Calculated properties

TASK predicts that a Si dangling bond with three N back-bonds plus an added O atom near the interface between Si₃N₄ and the polar faces of Al₀.₂₅Ga₀.₇₅N (interface 2 between Al₀.₂₅Ga₀.₇₅N (N face, (0001̄)) and amorphous Si₃N₄, 1.0 Å into the Si₃N₄) (remark: one site in one model; shallow levels aren't counted; a lower structure may be missing; the passivant also bonds to other atoms; its rebonding leaves an atom further out short of a bond) has a thermodynamically stable charge state for EF at the Al₀.₂₅Ga₀.₇₅N valence band maximum of 1 e and a stable charge state for the Fermi level at the Al₀.₂₅Ga₀.₇₅N conduction band minimum of -1 e.
HISS predicts that an H interstitial near the Al₂O₃/Al₀.₂₅Ga₀.₇₅N(0001) interface (amorphous Al₂O₃ side of interface 2, 2.1 Å in, Al₀.₂₅Ga₀.₇₅N N face (0001̄), bonds to 1 O when q = +1, to 2 Al when q = -1) (remark: one site in one model; shallow levels aren't counted; its depth differs with its charge) has a thermodynamically stable charge state for EF at the Al₀.₂₅Ga₀.₇₅N valence band maximum of 1 e and a stable charge state for the Fermi level at the Al₀.₂₅Ga₀.₇₅N conduction band minimum of -1 e.